r²SCAN run on MgRhPtSn (I-4m2) finished: electrons per atom (filled shells, Rh 4d) = 8.7, band centre from the Fermi level (filled shells, Rh 4d) = -2.61 eV, electrons per atom (filled shells, Pt 5d) = 9.2, band centre from the Fermi level (filled shells, Pt 5d) = -4.01 eV, electrons per atom (filled shells, Sn 5s) = 1.4, band centre from the Fermi level (filled shells, Sn 5s) = -8.85 eV
r2SCAN+rVV10 run on Rb2AuTaTe4 (Fddd) finished: electrons per atom (filled shells, Te 5s) = 1.8, band centre from the valence band top (filled shells, Te 5s) = -11.13 eV, electrons per atom (filled shells, Te 5p) = 4.6, band centre from the valence band top (filled shells, Te 5p) = -2.51 eV